{"compound": "Bi3Ga4As", "space_group": "P-43m", "system": "(211) face", "method": "r2SCAN+rVV10", "γ_surf [J/m²]": 0.67}
{"compound": "ZnMgSe2", "space_group": "I-42d", "system": "(102) face", "method": "DFT (r2SCAN)", "γ_surf [J/m²]": 0.48}
{"compound": "HfCs2Te3O12", "space_group": "R-3m", "system": "(21-31) face", "method": "DFT (r2SCAN)", "remark": "may be polar", "γ_surf [J/m²]": 1.19}
{"compound": "CuZrGeAs", "space_group": "P4/nmm", "system": "(110) face", "method": "DFT (r2SCAN)", "γ_surf [J/m²]": 1.39}
{"compound": "GaFeMn", "space_group": "Pnma", "system": "(103) face", "method": "DFT (r2SCAN)", "γ_surf [J/m²]": 1.66}
{"compound": "ludwigite-type Ni2GaO5B", "system": "(101) face", "method": "r2SCAN+U", "γ_surf [J/m²]": 1.38}
{"compound": "Cu", "space_group": "Im-3m", "system": "(321) surface", "method": "DFT (r2SCAN)", "γ_surf [J/m²]": 1.70, "experiment": "Cu (Fm-3m): mean surface energy 1.67 J/m² (solid-vapour, used for boundary data at 1065 C)"}
{"compound": "D03 GaFe3", "system": "(110) face", "method": "DFT (r2SCAN)", "γ_surf [J/m²]": 1.87}